First-principles data

formula; system; theory; remark; E_seg at the most stable site (reference: most stable site in bulk Cu, negative = bound) [eV]
O at the Σ13 (431)[-111] symmetric tilt grain boundary in fcc Cu; 1.02 solute atoms per nm²; RPBE; the same calculation in r2SCAN missed its lab check; -1.05